Simulation summary

CsTeSe3 (P2_1/c, No. 14) by r2SCAN+rVV10 -> volume per atom 33.6 Å³ per atom